Task: estimate the r²SCAN result for a neutral Fe vacancy in Y3Fe2Ge7 (space group P2/m) (24-atom cell, from the pure elements).
Answer: defect formation energy 0.31 eV

Q: What does r2SCAN+SOC give for Ta2Mo3S10 (space group Cm) (remark: doubtful: it includes the strain energy of another functional's geometry)?
A: The heat of formation is -1.08 eV atom⁻¹.